Computed values

Compound; Space group; System; Method; Remark; ¹⁰⁷Ag isotropic hyperfine parameter A_iso [MHz]; Anisotropic ¹⁰⁷Ag hyperfine constant b (A_∥ = a + 2b) [MHz]
wurtzite ZnO; #186; zinc-site silver neighboring zinc-site aluminum, charge +1, spin 1/2, about C1 symmetry, nucleus: Ag with 4 O at 2.10 to 2.40 Å, part of the defect and with the most spin; r2SCAN on HSE06 geometries; "transition-metal guests' couplings missed their lab check; the orbital term is left out, and may be large"; 75.5; 21.7